Computed values

rev-vdW-DF2 gives substitutional Al on the Ti site 1.3 Å below the Si-terminated C49-TiSi2(021) surface (axes a < c < b, Al relaxes off the site) (remark: this method missed its lab check on pure metals; the real surface would probably be partly covered by its own adatoms) a substitution energy (Al taken from solid Al, Ti returned to solid Ti) of 2.20 eV. r²SCAN+rVV10 on rescaled rev-vdW-DF2 geometries predicts that one Al atom replacing one Si atom 1.5 Å under the Si-terminated (011) face of IrSi (b < a < c setting) (remark: the same calculation in rev-vdW-DF2 missed its lab check on pure metals) has a substitution energy (Al taken from solid Al, Si returned to solid Si) of 0.37 eV and a segregation energy (from the like site 4.5 Å deep, negative if this site is favored) of 0.06 eV. r²SCAN+rVV10 on rescaled rev-vdW-DF2 geometries gives N in place of one Rh atom in the top plane of the stepped Rh(211) surface (N relaxes off the site) (remark: the same calculation in rev-vdW-DF2 missed its lab check on pure metals; the slab may have a lower magnetic state; metastable, as the impurity lies lower away from the site) a substitution energy (N taken from gaseous NH3 minus 3/2 H2, Rh returned to solid Rh) of 0.88 eV and a segregation energy (from the like site 4.5 Å deep, negative if this site is favored) of -2.81 eV. RPBE on rescaled rev-vdW-DF2 geometries predicts that P-doped Mo(100) (one substitutional dopant, site 4.6 Å below the surface) (remark: the same calculation in rev-vdW-DF2 missed its lab check on pure metals) has a substitution energy (P taken from gaseous PH3 minus 3/2 H2, Mo returned to solid Mo) of 0.66 eV. RPBE on rescaled rev-vdW-DF2 geometries predicts that F_Al in NiAl(110) (Al/Ni-terminated, site depth 2.1 Å) (relaxed F position: off-site) (remark: the same calculation in rev-vdW-DF2 missed its lab check on pure metals; metastable, as a structure with a displaced host atom lies over 1 eV lower) has a substitution energy (F taken from gaseous HF minus ½ H2, Al returned to solid Al) of 3.90 eV and a segregation energy (from the like site 4.2 Å deep, negative if this site is favored) of 0.20 eV. RPBE on rescaled rev-vdW-DF2 geometries gives Sn in place of one Al atom in the top plane of the Al/Co-terminated CoAl(110) surface (remark: the same calculation in rev-vdW-DF2 missed its lab check on pure metals; run without spin, though it may be magnetic) a substitution energy (Sn taken from solid α-Sn, Al returned to solid Al) of 0.00 eV and a segregation energy (from the like site 4.1 Å deep, negative if this site is favored) of -1.97 eV. rev-vdW-DF2 predicts that Si in place of one Nb atom 4.1 Å below the Si-terminated NbSi2(10-12) surface (remark: this method missed its lab check on pure metals) has a substitution energy (Si taken from solid Si, Nb returned to solid Nb) of 3.98 eV. r²SCAN+rVV10 on rescaled rev-vdW-DF2 geometries predicts that I in place of one Nb atom 2.2 Å below the Nb(110) surface (remark: the same calculation in rev-vdW-DF2 missed its lab check on pure metals) has a substitution energy (I taken from gaseous HI minus ½ H2, Nb returned to solid Nb) of 1.52 eV and a segregation energy (from the like site 4.6 Å deep, negative if this site is favored) of 0.65 eV. r²SCAN+rVV10 on rescaled rev-vdW-DF2 geometries gives substitutional Ti at a top-layer Si site of the Si-terminated Mo3Si(110) surface (remark: the same calculation in rev-vdW-DF2 missed its lab check on pure metals) a substitution energy (Ti taken from solid Ti, Si returned to solid Si) of 1.70 eV and a segregation energy (from the like site 3.2 Å deep, negative if this site is favored) of 0.56 eV. RPBE on rescaled rev-vdW-DF2 geometries predicts that the δ-Ni2Si(100) slab in which one Ni atom 3.8 Å below the Ni-terminated surface is replaced by Cl (unit cell with b < a < c, Cl leaves the site during geometry optimization) (remark: the same calculation in rev-vdW-DF2 missed its lab check on pure metals; the clean slab may be magnetic) has a substitution energy (Cl taken from gaseous HCl minus ½ H2, Ni returned to ferromagnetic solid Ni) of 4.76 eV. rev-vdW-DF2 gives Ti in place of one Si atom 2.1 Å below the Ru/Si-terminated CsCl-type RuSi(110) surface (remark: this method missed its lab check on pure metals) a substitution energy (Ti taken from solid Ti, Si returned to solid Si) of -1.10 eV and a segregation energy (from the like site 4.2 Å deep, negative if this site is favored) of -0.11 eV. r²SCAN+rVV10 on rescaled rev-vdW-DF2 geometries gives a single O-for-Ti substitution 1.3 Å under the Al-terminated (110) face of γ-phase TiAl ((hkl) based on the 4-atom cell, O displaced from the site after relaxation) (remark: the same calculation in rev-vdW-DF2 missed its lab check on pure metals; the slab may have a lower magnetic state) a substitution energy (O taken from gaseous H2O minus H2, Ti returned to solid Ti) of -0.36 eV and a segregation energy (from the like site 4.2 Å deep, negative if this site is favored) of -0.56 eV. RPBE on rescaled rev-vdW-DF2 geometries predicts that F in place of one Ru atom 1.3 Å below the Al-terminated RuAl(100) surface (F relaxes off the site) (remark: the same calculation in rev-vdW-DF2 missed its lab check on pure metals; metastable, as the impurity lies over 1 eV lower away from the site) has a substitution energy (F taken from gaseous HF minus ½ H2, Ru returned to solid Ru) of 2.71 eV and a segregation energy (from the like site 4.3 Å deep, negative if this site is favored) of 0.20 eV. BEEF-vdW on rescaled rev-vdW-DF2 geometries predicts that O in place of one Ni atom in the top plane of the ferromagnetic Ni(111) surface (relaxed O position: off-site) (remark: the same calculation in rev-vdW-DF2 missed its lab check on pure metals; metastable, as the impurity lies lower away from the site) has a substitution energy (O taken from gaseous H2O minus H2, Ni returned to ferromagnetic solid Ni) of 1.38 eV and a segregation energy (from the like site 4.0 Å deep, negative if this site is favored) of -1.70 eV. rev-vdW-DF2 gives Ag in place of one W atom 3.1 Å below the W(100) surface (remark: this method missed its lab check on pure metals) a substitution energy (Ag taken from solid Ag, W returned to solid W) of 2.52 eV and a segregation energy (from the like site 4.6 Å deep, negative if this site is favored) of -0.01 eV. rev-vdW-DF2 gives substitutional Pt at a top-layer Al site of the Al-terminated Al3Ta(110) surface (remark: this method missed its lab check on pure metals) a substitution energy (Pt taken from solid Pt, Al returned to solid Al) of -0.66 eV and a segregation energy (from the like site 5.3 Å deep, negative if this site is favored) of 0.11 eV. BEEF-vdW on rescaled rev-vdW-DF2 geometries gives S-doped Pt(111) (one substitutional dopant, site 4.6 Å below the surface) (remark: the same calculation in rev-vdW-DF2 missed its lab check on pure metals) a substitution energy (S taken from gaseous H2S minus H2, Pt returned to solid Pt) of 0.93 eV. rev-vdW-DF2 predicts that Ge in place of one Si atom 4.9 Å below the Ni/Si-terminated NiSi(111) surface (axes b < a < c) (remark: this method missed its lab check on pure metals) has a substitution energy (Ge taken from solid Ge, Si returned to solid Si) of 0.46 eV. RPBE on rescaled rev-vdW-DF2 geometries predicts that substitutional Br at the Zr site 4.6 Å below the Si-terminated ZrSi2(021) surface (axes c < a < b, Br relaxes off the site) (remark: the same calculation in rev-vdW-DF2 missed its lab check on pure metals; a host atom moved far off its site) has a substitution energy (Br taken from gaseous HBr minus ½ H2, Zr returned to solid Zr) of 5.79 eV. rev-vdW-DF2 predicts that one Zr atom filling a single Mo vacancy 1.1 Å beneath the Si-terminated (112) facet of tetragonal-phase MoSi2 (remark: this method missed its lab check on pure metals) has a substitution energy (Zr taken from solid Zr, Mo returned to solid Mo) of 0.19 eV and a segregation energy (from the like site 5.0 Å deep, negative if this site is favored) of -0.86 eV. r²SCAN+rVV10 on rescaled rev-vdW-DF2 geometries predicts that the Al-terminated (001) surface of θ-CuAl2 with one first-layer Al atom replaced by N (relaxed N position: off-site) (remark: the same calculation in rev-vdW-DF2 missed its lab check on pure metals) has a substitution energy (N taken from gaseous NH3 minus 3/2 H2, Al returned to solid Al) of 0.66 eV. BEEF-vdW on rescaled rev-vdW-DF2 geometries predicts that one C atom replacing one Si atom 3.0 Å under the Si-terminated (111) face of NiSi2 (relaxed C position: off-site) (remark: the same calculation in rev-vdW-DF2 missed its lab check on pure metals; a whole plane shifted sideways, so it may depend on the slab's size) has a substitution energy (C taken from gaseous CH4 minus 2 H2, Si returned to solid Si) of 4.76 eV. BEEF-vdW on rescaled rev-vdW-DF2 geometries predicts that one oxygen atom incorporated in MnP-type RhSi at the silicon lattice site 4.2 Å below the (011) surface terminated by silicon (unit cell with b < a < c, O leaves the site during geometry optimization) (remark: the same calculation in rev-vdW-DF2 missed its lab check on pure metals) has a substitution energy (O taken from gaseous H2O minus H2, Si returned to solid Si) of 3.72 eV. rev-vdW-DF2 predicts that Al/Sc-terminated Al3Sc(111) with one Sc atom 0.2 Å below the surface replaced by Sb (relaxed Sb position: off-site) (remark: this method missed its lab check on pure metals) has a substitution energy (Sb taken from gaseous SbH3 minus 3/2 H2, Sc returned to solid Sc) of 0.03 eV and a segregation energy (from the like site 4.9 Å deep, negative if this site is favored) of -2.23 eV. BEEF-vdW on rescaled rev-vdW-DF2 geometries gives Al/Ir-terminated IrAl(110) with one Ir atom 2.3 Å below the surface replaced by Cl (relaxed Cl position: off-site) (remark: the same calculation in rev-vdW-DF2 missed its lab check on pure metals; metastable, as the impurity lies over 1 eV lower away from the site) a substitution energy (Cl taken from gaseous HCl minus ½ H2, Ir returned to solid Ir) of 4.52 eV and a segregation energy (from the like site 4.4 Å deep, negative if this site is favored) of -1.00 eV. r²SCAN+rVV10 on rescaled rev-vdW-DF2 geometries gives Al in place of one Ti atom 2.2 Å below the TiN(100) surface (remark: the same calculation in rev-vdW-DF2 missed its lab check on pure metals) a substitution energy (Al taken from solid Al, Ti returned to solid Ti) of 1.71 eV and a segregation energy (from the like site 4.2 Å deep, negative if this site is favored) of 0.08 eV. rev-vdW-DF2 gives substitutional Br at the Ti site 4.0 Å below the Al-terminated Al3Ti(110) surface (relaxed Br position: off-site) (remark: this method missed its lab check on pure metals; a host atom moved far off its site) a substitution energy (Br taken from gaseous HBr minus ½ H2, Ti returned to solid Ti) of 2.85 eV. DFT (r2SCAN) gives Rh-for-Ta substitution in amorphous Ta36Si14N50 (sample mean, one value per site) (remark: not checked against measurements; a learned potential made the glass; only 1 site gave a value) a substitution energy (against bulk Rh and bulk Ta) of 1.09 eV. DFT (r2SCAN) predicts that Ti-for-Cu substitution in amorphous Cu50Ta50 (sample mean, one value per site) (remark: not checked against measurements; a learned potential made the glass; only 2 sites gave a value) has a substitution energy (against bulk Ti and bulk Cu) of 0.21 eV. BEEF-vdW on rescaled rev-vdW-DF2 geometries gives substitutional Sb at a lattice site 3.9 Å below the stepped Ru(10-15) surface (remark: the same calculation in rev-vdW-DF2 missed its lab check on pure metals) a substitution energy (Sb taken from gaseous SbH3 minus 3/2 H2, Ru returned to solid Ru) of -0.61 eV. BEEF-vdW on rescaled rev-vdW-DF2 geometries gives I in place of one Ti atom 1.1 Å below the Si/Ti-terminated Ti5Si3(0001) surface (remark: the same calculation in rev-vdW-DF2 missed its lab check on pure metals; metastable, as a structure with a displaced host atom lies over 1 eV lower) a substitution energy (I taken from gaseous HI minus ½ H2, Ti returned to solid Ti) of 4.62 eV and a segregation energy (from the like site 3.8 Å deep, negative if this site is favored) of -1.08 eV. BEEF-vdW on rescaled rev-vdW-DF2 geometries gives Ti-doped Pd(111) (one substitutional Ti in the topmost layer) (remark: the same calculation in rev-vdW-DF2 missed its lab check on pure metals) a substitution energy (Ti taken from solid Ti, Pd returned to solid Pd) of -2.58 eV and a segregation energy (from the like site 4.5 Å deep, negative if this site is favored) of 0.58 eV.